Computed values

Q: What does LDA give for the Y$_{2}$NiF$_{8}$ (110) surface (space group C2/m) (t$_{film}$ = 5.5 Å)?
A: The net magnetization is 0.2 μB per atom.

Task: estimate the PBEsol result for the FeCo$_{2}$ (11-20) surface (space group P-3m1) (t$_{film}$ = 7.9 Å).
Answer: net magnetization 2.1 μB per atom

Q: What does PBEsol give for the HfFePtAl (110) surface (space group F-43m) (t$_{film}$ = 4.4 Å)?
A: The net magnetization is 0.2 μB per atom.

Task: estimate the LDA result for the BaTaRhO$_{6}$ (11-20) surface (space group P312) (t$_{film}$ = 7.9 Å).
Answer: net magnetization 0.1 μB per atom